Compound; Space group; System; Theory; Result; experimental value
zincblende InSb; F-43m; (1 1 0)-oriented surface, 11.7 Å thick layer; MACE-MPA-0+D3(BJ) (machine-learned potential); surface energy γ 0.60 J/m²; -
AgLiTe; F-43m; (1 1 0)-oriented surface, 11.5 Å thick layer; PBE+D3(BJ); E_vac − E_CBM 3.20 eV; -
corundum-type V2O3; R-3c; -; AM05; maximum local spin moment 1.036 μ_B; ordered moment 1.2 μB (for V)
hexagonal La2O3; P-3m1; (0001)-oriented surface, 18.1 Å thick layer; DFT (PBE); ionization potential 5.53 eV; -